{"formula": "As on Ga's site near the interface of Al2O3 on As-terminated In0.5Ga0.5As(001)", "case": "8.4 Å into the In0.5Ga0.5As from interface 2, the lower As-terminated (001) face of In0.5Ga0.5As against Al2O3, at a site bonded to 4 As", "xc": "HSE06", "remark": "one site in one model; this method missed its lab check", "vertical charge transition level above the In0.5Ga0.5As VBM (charge +1 → 0) [eV]": 0.57, "Franck-Condon shift in the final state of the +1 → 0 charge transition [eV]": 0.12, "vertical charge transition level above the In0.5Ga0.5As VBM (charge 0 → +1) [eV]": 0.32, "Franck-Condon shift in the final state of the 0 → +1 charge transition [eV]": 0.13, "ΔQ = (Σ mi ΔR_i²)^½ between charge states +1 and 0 [amu^½ Å]": 2.9}